{"formula": "ZrIrIn5", "sg": "P4/mmm", "case": "neutral Zr interstitial, 28-atom cell, from the pure elements", "xc": "r2SCAN+SOC", "remark": "doubtful: it includes the strain energy of another functional's geometry", "formation energy [eV]": 1.24}
{"formula": "Au12In3Bi", "sg": "Amm2", "case": "In_i^0 defect, 32-atom cell, chemical potentials of the pure elements", "xc": "OFR2", "remark": "doubtful: it includes the strain energy of another functional's geometry", "formation energy [eV]": 0.78}
{"formula": "NbRuRhPt", "sg": "Pmmm", "case": "neutral Rh vacancy, 32-atom cell, from the pure elements", "xc": "LDA", "remark": "doubtful: it includes the strain energy of another functional's geometry", "formation energy [eV]": 3.29}
{"formula": "Al7P3As4", "sg": "R3m", "case": "neutral Al-on-As antisite (site 2 of 4), 56-atom cell, from the pure elements", "xc": "PET-OMat-S (machine-learned potential)", "formation energy [eV]": 3.32}
{"formula": "In2Al2P3As", "sg": "P3m1", "case": "neutral In vacancy (site 2 of 2), 32-atom cell, from the pure elements", "xc": "r²SCAN", "remark": "doubtful", "formation energy [eV]": 4.28}
{"formula": "In8P5Sb3", "sg": "Pm", "case": "P_Sb^0 defect (site 2 of 3), 32-atom cell, chemical potentials of the pure elements", "xc": "HSE06", "remark": "doubtful: it includes the strain energy of another functional's geometry", "formation energy [eV]": -0.43}
{"formula": "Cd3ZnO4", "sg": "Cmmm", "case": "neutral O vacancy (next to 4 Cd and 2 Zn), 32-atom cell, from the pure elements", "xc": "PBEsol", "formation energy [eV]": 2.71}
{"formula": "Ti3Ir2Ga3", "sg": "P-62m", "case": "neutral Ti-on-Ga antisite, 24-atom cell, from the pure elements", "xc": "PBEsol", "formation energy [eV]": 0.97}
{"formula": "Cr3GaHfSe8", "sg": "R3m", "case": "Vac_Cr^0 defect, 26-atom cell, chemical potentials of the pure elements", "xc": "HSE06", "remark": "doubtful: it includes the strain energy of another functional's geometry", "formation energy [eV]": 4.71}
{"formula": "Ti6CoS2", "sg": "P31m", "case": "Co_Ti^0 defect (11-fold site), 27-atom cell, chemical potentials of the pure elements", "xc": "LDA", "remark": "doubtful: it includes the strain energy of another functional's geometry", "formation energy [eV]": 1.55}
{"formula": "GaAlPSb", "sg": "P3m1", "case": "Sb_P^0 defect (site 1 of 3), 48-atom cell, chemical potentials of the pure elements", "xc": "PBEsol", "formation energy [eV]": 0.54}
{"formula": "Nb8Al", "sg": "Fmmm", "case": "Vac_Al^0 defect, 36-atom supercell, Al-rich conditions", "xc": "PET-OMAD-S (machine-learned potential)", "formation energy [eV]": 2.99}